Simulation summary

According to r²SCAN+rVV10, the reaction GaCl3 → GaCl2* + Cl* at a full inhibitor layer of butanethiol (bound by BuSH → C4H9S* + ½ H2; 5.6 per nm²) on clean TiN(100) (1.78 nm² surface unit cell) (remark: not checked against measurements; from a constrained structure, not a true saddle; the inhibitors move aside, over an unknown barrier; the reference layer relaxed to a lower form; the top may be a constrained point on the way into the layer) has a transition-state energy (relative to the separated reactants) of 1.02 eV and a shift of the transition-state energy by the inhibitor (inhibited less uninhibited surface, each at its best site) of 4.07 eV. According to transition-state theory on rev-vdW-DF2//r²SCAN+rVV10, tricarbonyl(trimethylenemethane)ruthenium adsorbed on a full inhibitor layer of butylphosphonic acid (bound by BuPO3H2 + OH* → PC4H10O3* + H2O; 3.4 per nm²) on model native oxide of Mo: a-MoO$_{3}$, 4.1 OH nm⁻² (1.46 nm² slab cell, gas phase at 10 Pa) (remark: not checked against measurements; one patch of a glass that a learned potential made; with estimated vibrations) has a log10 of the equilibrium fractional coverage by the intact molecule, ignoring reactions (250 °C) of -9.7. According to optB88-vdW//r²SCAN+rVV10, the reaction O-H* + Ru(dmbd)(CO)3 → O-Ru(CO)3(dmbd·H)* (Ru(dmbd)(CO)3 = tricarbonyl(2,3-dimethylbutadiene)ruthenium) on wurtzite-phase ZnO(0001) hydroxylated to a coverage of 5.6 bridge-bonded OH per nm² (1.08 nm² surface unit cell) (remark: not checked against measurements; the polar slab has an unscreened field) has a reaction energy (from the separated reactants to the adsorbed products, with the surface annealed) of -1.08 eV. According to rev-vdW-DF2//r²SCAN+rVV10, the reaction Ru(EtCp)2 → C14H17Ru* + H* (by C-H scission; Ru(EtCp)2 = bis(ethylcyclopentadienyl)ruthenium) at a full inhibitor layer of aniline (bound by aniline → C6H6N* + ½ H2; 2.7 per nm²) on pristine W(110) (1.48 nm² surface unit cell) (remark: not checked against measurements; the inhibitors move aside, over an unknown barrier) has a transition-state energy (relative to the separated reactants) of 0.75 eV, an activation barrier (from the adsorbed state) of 1.62 eV, a shift of the transition-state energy by the inhibitor (inhibited less uninhibited surface, each at its best site) of 4.21 eV and a reaction energy (from the separated reactants to the adsorbed products) of -0.21 eV.